First-principles data

GaV$_{3}$O$_{9}$ (C2/c) by HSE06 hybrid DFT -> calculated energy gap 3.95 eV
Zr$_{2}$FeCo$_{3}$(01$\bar{1}$5) surface (R$\bar{3}$m) by r2SCAN meta-GGA -> surface energy γ 2.29 J m-2
tetrasodium silicate (P$\bar{1}$) by r2SCAN meta-GGA -> magnetic moment 0.00 μ_B/atom
Li$_{2}$CaI$_{4}$ (Cmmm) by the RPA on formation and cohesion (on r²SCAN's orbitals) -> ΔE$_{f}$^RPA -1.60 eV per atom, RPA atomization energy per atom 2.90 eV per atom